DFT results

Compound  Space group  Case  Theory  Remark  Result
Ti₅Co₂  C2/c, #15  Coᵢ× defect, 28 atoms/cell  DFT (LDA)  doubtful: the average over energy may be far from the value at the Fermi level itself, and can even change the other way  density of states within about 0.4 eV of the Fermi level 1.065 states/eV per atom
Ni6CuGe  P-6m2  neutral He interstitial, 24-atom cell  DFT-PBEsol  -  density of states within about 0.4 eV of the Fermi level 1.190 states/eV per atom; spin polarisation near the Fermi level -21.63 %; net spin moment of the cell 3.781 μB; largest spin moment on one atom 0.251 μB
Ta₂MoAlN₂  P2₁/m, #11  W_{Ta} defect (site 1 of 2), on 1 of 8 sublattice sites  rMS-RPBEl  -  density of states within about 0.4 eV of the Fermi level 0.391 states/eV per atom
La₂Ir₃Ga  R3̄m, #166  Ni_{Ir} defect, on 1 of 12 sublattice sites  HSEsol  -  density of states within about 0.4 eV of the Fermi level 0.408 states/eV per atom
BaZnAlSi₂  I4̄m2, #119  -  optPBE-vdW  -  density of states within about 0.4 eV of the Fermi level 0.375 states/eV per atom
Sc₅Si₂Bi  Fmmm, #69  -  mBEEF  -  density of states within about 0.4 eV of the Fermi level 1.049 states/eV per atom
Li2ScMnSe4  P2/m  neutral Se vacancy (next to 3 Li, 2 Mn and 1 Sc), 32-atom cell  r2SCAN+rVV10  -  density of states within about 0.4 eV of the Fermi level 0.144 states/eV per atom; spin polarisation near the Fermi level 99.35 %; net spin moment of the cell 18 μB; largest spin moment on one atom 4.438 μB
Fe₃As  Pm3̄n, #223  -  DFT-r2SCAN  -  density of states within about 0.4 eV of the Fermi level 0.555 states/eV per atom; spin polarisation near the Fermi level -32.28 %; largest spin moment on one atom 2.777 μB